DFT results

Compound, Space group, lab value, Theory, Static relative permittivity
F1 O1 Y1, #62, -, r²SCAN, 13
α-GaPO4, #152, "static permittivity 6.1 (along a, constant stress)", r²SCAN, 6
CaLa2ZrO6, R-3, -, r²SCAN, 56
Ba4 O1 P1 Sb1, #107, -, r2SCAN and r2SCAN+rVV10, 32
(NH4)2SrFe(CN)6, #14, -, r2SCAN and r2SCAN+rVV10, 6
Mn2 Ni1 O8, #147, -, r2SCAN+U+rVV10 and HSE06, 6
Ga1 H2 K1, #63, -, r²SCAN, 8
TaPtAl, F-43m, -, r²SCAN, 26
defect chalcopyrite ZnIn2Te4, -, -, r2SCAN and r2SCAN+rVV10, 12
As1 Ba2 Ca2 O1 Sb1, #107, -, r2SCAN and r2SCAN+rVV10, 20
B1 Ca2 Cl1 O3, #14, -, r²SCAN, 7
K2NiF4-type Cs2CdCl4, #139, -, r2SCAN and r2SCAN+rVV10, 7